{"formula": "wurtzite gallium nitride", "sg": "P6₃mc, No. 186", "case": "zinc incorporated on the gallium sublattice, charge 0, spin 1/2, about Cs symmetry, nucleus: Ga with 4 N at 1.93 to 1.96 Å, 4.62 Å from the atom with the most spin, mean of 2 alike", "xc": "DD-PBE0 on HSE06 geometries", "⁶⁹Ga quadrupole coupling constant [MHz]": -7.33, "atomic spin population (Voronoi partitioning) [electrons]": 0.000}